DFT results

NF3 adsorbed at the a-Al2O3 surface with an F density of 7.2 per nm², molecular adsorbate, areal density 0.90 nm⁻²; r2SCAN+rVV10 (remark: partly dissociated, with a bond stretched by over 18%; one small patch, and a learned potential made the glass; the surface is metastable, as it has a lower form; at best metastable, as a reacted form is lower in r2SCAN+rVV10); shortest bond from adsorbate F to surface Al 1.93 Å; largest change in F-N bond length on adsorption 0.309 Å
adsorbed HF on clean AlN(10-10), coverage 1.08 per nm², reacted: split into F (on Al) and H (on N), 1 F-H bond opened; r2SCAN+rVV10; shortest bond from adsorbate F to surface Al 1.67 Å; shortest bond from adsorbate H to surface N 1.02 Å
atomic F adsorbed on bare Al(111), coverage 0.91 per nm²; r2SCAN+rVV10; shortest bond from adsorbate F to surface Al 1.69 Å
adsorbed F2 on clean RuAl(110), coverage 1.00 per nm², reacted: split into 2 × F (on Al and Ru), 1 F-F bond opened; rev-vdW-DF2; shortest bond from adsorbate F to surface Al 1.77 Å